{"formula": "orthorhombic lead bismuth sulfide (Pb3Bi2S6)", "sg": "No. 63", "xc": "r2SCAN+rVV10, corrected for spin-orbit coupling", "formation energy [eV per atom]": -0.44}